Computed values

Compound	Symmetry	Case	Functional	Result	experiment
monoclinic PdPTe	Cm, #8	-	LDA	cell parameter a 6.905 angstrom; lattice constant b 3.630 angstrom; lattice parameter c 4.604 angstrom	-
corundum-type In2O3	-	Sn substitutional on In (Sn_In), 1 in 12	PBEsol	cell parameter a 5.536 angstrom; lattice parameter c 14.58 angstrom; average distance from the dopant site to its 6 nearest neighbors 2.124 angstrom; ΔV_atom/V_atom 0.831 %	-
In2NAs	R3m	C substituting for N, under -2% of biaxial strain in the (0001) plane (on the ordered crystal's own axes), 1 in 7	PBE	cell parameter a 3.847 angstrom; lattice parameter c 20.38 angstrom; average distance from the dopant site to its 4 nearest neighbors 2.251 angstrom; ΔV_atom/V_atom 0.511 %	-
3R graphite (C)	-	Si on a lattice site (Si_C), 1 in 32	rev-vdW-DF2	cell parameter a 2.500 angstrom; lattice parameter c 10.24 angstrom; average distance from the dopant site to its 3 nearest neighbors 1.711 angstrom; ΔV_atom/V_atom 5.476 %	-
hexagonal zirconium molybdenum nitride (Zr3MoN4)	P-6m2, #187	Ti substitutional on Zr (Ti_Zr) (site 2 of 2), 1 in 12	PBE	cell parameter a 3.093 angstrom; lattice parameter c 11.04 angstrom; average distance from the dopant site to its 6 nearest neighbors 2.217 angstrom; ΔV_atom/V_atom -1.280 %	-
orthorhombic Sn4GeSi3	Pmm2, #25	As substitutional on Si (As_Si) (site 1 of 3), 8.33% As	PBE	cell parameter a 4.335 angstrom; lattice constant b 4.319 angstrom; lattice parameter c 12.18 angstrom; average distance from the dopant site to its 4 nearest neighbors 2.660 angstrom; ΔV_atom/V_atom 0.813 %	-
weberite-type La3TaO7	Cmcm, #63	-	r2SCAN	cell parameter a 11.19 angstrom; lattice constant b 7.577 angstrom; lattice parameter c 7.776 angstrom; ρ 7.149 g/cm3; ⟨dNN⟩ 2.161 angstrom; average bond length from La to its 4 closest atoms 2.422 angstrom	-
orthorhombic yttrium selenide (YSe)	Immm, #71	-	PBEsol	cell parameter a 4.018 angstrom; lattice constant b 4.032 angstrom; lattice parameter c 5.686 angstrom; ρ 6.053 g/cm3; ⟨dNN⟩ 2.843 angstrom; average bond length from Se to its 6 closest atoms 2.845 angstrom	-
GeSi2C2Sn	P3m1	N substituting for C (next to 1 Si), 12.5% N	PBE	cell parameter a 3.521 angstrom; lattice parameter c 8.815 angstrom; average distance from the dopant site to its nearest neighbor 1.809 angstrom; ΔV_atom/V_atom -0.160 %	-
monoclinic InGa3As3Sb	Cm, #8	C substitutional on As (C_As) (next to 2 Ga and 2 In), 8.33% C	PBEsol	cell parameter a 13.62 angstrom; lattice constant b 4.088 angstrom; lattice parameter c 7.133 angstrom; average distance from the dopant site to its 4 nearest neighbors 2.093 angstrom; ΔV_atom/V_atom -3.895 %	-
monoclinic GeSiN2O	Cm, #8	-	PBEsol	cell parameter a 10.20 angstrom; lattice constant b 2.983 angstrom; lattice parameter c 4.781 angstrom; ρ 3.722 g/cm3; ⟨dNN⟩ 1.704 angstrom; ∠(a, c) of the conventional cell 117.4 degrees	-
monoclinic Pt5AgCu3Al3 intermetallic	P2/m, #10	-	PBEsol	cell parameter a 5.573 angstrom; lattice constant b 3.563 angstrom; lattice parameter c 8.745 angstrom	-
face-centered cubic Pd	-	Al on a lattice site (Al_Pd), 1 in 27	r2SCAN	cell parameter a 3.905 angstrom; average distance from the dopant site to its 12 nearest neighbors 2.727 angstrom; ΔV_atom/V_atom -0.454 %	-
B1 PbS	-	-	PBE	cell parameter a 6.009 angstrom; ρ 7.326 g/cm3; ⟨dNN⟩ 3.004 angstrom; shortest nearest-neighbor distance 3.004 angstrom	a = 5.92 Å (galena), density 7.6 g/cm³ (galena)
rhombohedral mercury zinc sulfide (HgZnS2)	R3m, #160	-	r2SCAN	cell parameter a 3.977 angstrom; lattice parameter c 19.84 angstrom; ρ 6.050 g/cm3; ⟨dNN⟩ 2.387 angstrom; shortest nearest-neighbor distance 2.313 angstrom	-
alpha-Ti2O3	-	-	PBEsol	cell parameter a 5.044 angstrom; lattice parameter c 13.89 angstrom	a = 5.155, c = 13.61 Å (corundum)
hexagonal tantalum niobium nitride (Ta2NbN3)	P-6, #174	-	PBE	cell parameter a 5.236 angstrom; lattice parameter c 2.921 angstrom	-
V2CO2	-	Sc substituting for V in a sheet, 1 in 8	PBEsol	cell parameter a 3.108 angstrom; separation of the outermost nuclei along the surface normal 4.354 angstrom; average distance from the dopant site to its 4 nearest neighbors 2.072 angstrom; per-atom area change ΔA/A0 2.937 %	-
cubic NbCo2 intermetallic	Fd-3m, #227	Ta substitutional on Nb (Ta_Nb), 1 in 8	PBEsol	cell parameter a 6.638 angstrom; average distance from the dopant site to its 16 nearest neighbors 2.781 angstrom; ΔV_atom/V_atom -0.011 %	-
monoclinic In3Se2S	Cm, #8	-	PBE+D3(BJ)	cell parameter a 16.63 angstrom; lattice constant b 3.986 angstrom; lattice parameter c 12.39 angstrom; ρ 5.225 g/cm3; ⟨dNN⟩ 2.599 angstrom; ∠(a, c) of the conventional cell 124.2 degrees	-
WMoS3Se	P3m1	V substituting for Mo, 1 in 4	PBE+D3(BJ)	cell parameter a 3.189 angstrom; lattice parameter c 12.08 angstrom; average distance from the dopant site to its 6 nearest neighbors 2.353 angstrom; ΔV_atom/V_atom -1.081 %	-
orthorhombic cobalt nickel silicide (CoNi3Si4)	Pmn2_1, #31	-	PBEsol	cell parameter a 3.257 angstrom; lattice constant b 10.25 angstrom; lattice parameter c 5.615 angstrom	-
tetragonal mercury zinc tin phosphide (HgZn2Sn3P6)	P-4m2, #115	-	PBE	cell parameter a 4.087 angstrom; lattice parameter c 17.40 angstrom	-
trigonal magnesium zinc oxide (MgZnO2)	P3m1, #156	-	PBE	cell parameter a 3.298 angstrom; lattice parameter c 20.84 angstrom	-